r2SCAN gives one impact of a neutral 50 eV Ar atom on hydroxylated (-111) surface of monoclinic HfO2, with 2.3 terminal and 2.3 bridging OH per nm², after 4.6 OH per nm² have been exchanged for F (incident along the normal, aimed at a point 0.1 Å from the highest Hf atom, on a line that passes 1.88 Å from F 0.6 Å above the top and 0.10 Å from Hf 0.4 Å below the top, slab at 0 K, at the moment of the greatest force on the projectile) (remark: not checked against measurements; the pseudopotentials make the closest collision's repulsion too high; one trajectory, not a mean) a potential energy (relative to the slab at rest and the projectile far away) of 41.54 eV. r2SCAN gives one impact of a neutral 25 eV N atom on reconstructed, unterminated β-Si3N4(0001) slab (incident along the normal, aimed at a point 0.1 Å from the highest Si atom, on a line that passes 0.10 Å from Si 0.6 Å below the top and 1.66 Å from N at the top, slab at 0 K, at the moment of the greatest force on the projectile) (remark: not checked against measurements; one trajectory, not a mean) a potential energy (relative to the slab at rest and the projectile far away) of 17.36 eV. PBEsol on r2SCAN geometries gives one impact of a neutral 25 eV Xe atom on clean Si(100) (p(2×2), buckled dimers) (incident along the normal, aimed at a point 0.1 Å from the highest Si atom, on a line that passes 0.10 Å from Si at the top and 1.82 Å from Si 1.4 Å below the top, slab at 0 K, at the moment of the greatest force on the projectile) (remark: not checked against measurements; one trajectory, not a mean) a potential energy (relative to the slab at rest and the projectile far away) of 3.67 eV. PBEsol on r2SCAN geometries gives one impact of a neutral 25 eV Ar atom on Si0.5Ge0.5(100)-(2×1), with one Cl on each dimer atom (incident along the normal, aimed at a point 0.1 Å from the highest Si atom, on a line that passes 0.64 Å from Cl 1.9 Å above the top and 0.10 Å from Si at the top, slab at 0 K, at the moment of the greatest force on the projectile) (remark: not checked against measurements; one trajectory, not a mean) a potential energy (relative to the slab at rest and the projectile far away) of 10.84 eV.